Co$_4$ZnO$_8$ (C2/m, monoclinic) by r2SCAN+U -> hole effective mass at 16° from the normal to the bc plane 1.5 m0, effective mass of holes at 16° to the c-axis 3.1 m0, hole mass along the b-axis 4.5 m0
Cr3Se4 (P-3m1) by r2SCAN+rVV10 -> mean Bader basin volume V$_{Bader}$ of Cr 11.1 Å3, mean Bader basin volume V$_{Bader}$ of Se 26.3 Å3
Ca$_3$GeSe$_4$ (Pmm2, orthorhombic) by r2SCAN+rVV10 -> B/G 1.57, longitudinal elastic wave velocity (v$_l$) 4.78 km/s, sound velocity v$_T$ (shear mode) 2.80 km/s, v$_m$ 3.11 km/s, θ$_{Debye}$ 315 K, κ$_{min}$ 0.67 W/m·K
K3AgPu2O9 (P-3m1) by r2SCAN -> absolute local spin moment on Pu including SOC 1.17 μB
La3Y (P-6m2) by r2SCAN -> maximum ρλ over the transport axes 20.5 ×10⁻¹⁶ Ω m²
V$_4$CrCoO$_{12}$ (P1, triclinic) by r2SCAN+U -> effective mass of holes at 11° to the c-axis 1.6 m0, hole effective mass at 18° from the normal to the bc plane 6.5 m0, effective mass of holes normal to the (010) plane 31 m0
Pt$_3$Mg$_2$Ge (P6$_3$/mmc, hexagonal) by r2SCAN -> computed SOC-corrected band gap 0.00 eV
CoCrF5 (Immm) by r2SCAN+U -> average spin moment per Co atom including induced moments 3 μB, average spin moment per Cr atom including induced moments 3 μB
InBa$_2$O (Cmcm, orthorhombic) by HSE06 -> computed energy band gap 0.00 eV
FrTl3Br8 (P-3m1) by r2SCAN+rVV10 -> effective mass of holes in the a–b plane 6.5 m0, hole effective mass along [001] 29 m0
Na3Ce2AcS6 (C2/m) by r2SCAN+rVV10 shifted to the HSE06 gap -> direct absorption onset at α = 1 μm⁻¹ 3.11 eV, computed absorption onset relative to the band gap 0.05 eV, direct absorption onset at α = 10 μm⁻¹ 5.34 eV, α at 589 nm (direct transitions only) 0.00 per μm, ideal solar conversion efficiency of a 0.5 micron thick PV cell without phonon-assisted absorption 2.8 %
NiCaGeSi$_2$ (I4mm, tetragonal) by r2SCAN -> occupation n_3p per Si atom 2.9, silicon 3p band centre (filled states only, Fermi level at zero) -4.12 eV
calcium triphosphide (CaP$_3$) (C2/m, monoclinic) by r2SCAN -> second-order elastic constant C$_{44}$ 35.1 GPa, second-order elastic constant C$_{55}$ 31.5 GPa, second-order elastic constant C$_{66}$ 21.1 GPa, second-order elastic constant C$_{15}$ -13.1 GPa, second-order elastic constant C$_{25}$ -2.3 GPa, second-order elastic constant C$_{35}$ 3.8 GPa
In4Sn3O12 (P1) by r2SCAN -> mean Bader charge on indium atoms 2.00 e, mean Bader charge on tin atoms 2.56 e, mean Bader charge on oxygen atoms -1.31 e
UPdCl$_6$ (C2/m, monoclinic) by r2SCAN+rVV10 -> occupation n_4d per Pd atom 8.9, centroid of the occupied Pd 4d PDOS (E$_{VBM}$ = 0) -1.56 eV, occupation n_6d per U atom 2.4, occupation n_5f per U atom 2.8, centroid of the occupied U 5f PDOS (E$_{VBM}$ = 0) -1.60 eV, occupation n_3p per Cl atom 5.2
Al$_4$RuSc$_5$ (P4/mmm, tetragonal) by r2SCAN -> L* (CIELAB colour) 80, CIELAB a* 0.00, b* value 4, CIELAB chroma C* 5
PtLaGeSi$_2$ (I4mm, tetragonal) by r2SCAN -> mean Bader charge on lanthanum atoms 1.60 e, mean Bader charge on platinum atoms -1.81 e, mean Bader charge on germanium atoms -0.48 e, mean Bader charge on silicon atoms 0.35 e
MgSb$_4$Se$_7$ (P-3m1, trigonal) by r2SCAN+rVV10 -> effective mass of holes in the a–b plane 0.41 m0, hole effective mass along [001] 0.30 m0
Os$_2$La$_2$Ge$_2$C (C2/m, monoclinic) by r2SCAN -> λ at the reflectance dip 440 nm, reflectance at the dip 42 %
LaB12H12 (P31c) by r2SCAN -> μ_0M_s 0.048 T
ErPtBi (F-43m) by r2SCAN -> absorption cross section per unit volume of a small sphere in water from 400 to 700 nm 10 μm²/μm³, absorption cross section per unit volume of a small sphere in water from 700 to 1350 nm 2.5 μm²/μm³
NiCoFeO4 (Imma) by r2SCAN+U -> μ_0M_s 0.51 T
NiTeF2 (R-3m) by HSE06 -> largest magnitude of the magnetisation integrated over one Ni-centred atomic sphere 1.76 μB
Al$_{12}$Bi$_2$Sr$_6$O$_{27}$ (R3, rhombohedral) by r2SCAN shifted to the HSE06 gap -> direct absorption onset at α = 1 μm⁻¹ 5.25 eV, computed absorption onset relative to the band gap 0.49 eV, direct absorption onset at α = 10 μm⁻¹ 5.39 eV, α at 589 nm (direct transitions only) 0.00 per μm, ideal solar conversion efficiency of a 0.5 micron thick PV cell without phonon-assisted absorption 0.0 %